Task: estimate the r2SCAN+rVV10 shifted to the HSE06 gap result for C$_{15}$H$_{19}$ClO$_3$ (P$\bar{1}$, no. 2).
Answer: refractive index at 589 nm for light polarized at 28° to b 1.54, refractive index at 589 nm at 38° to the c axis 1.71 and refractive index n at 51° from [100] (λ = 589 nm) 1.80

Task: estimate the r2SCAN+rVV10 shifted to the HSE06 gap result for Ag2SnCl4 (I41/amd).
Answer: ordinary refractive index at 589 nm 2.25 and refractive index along the c axis at 589 nm 2.31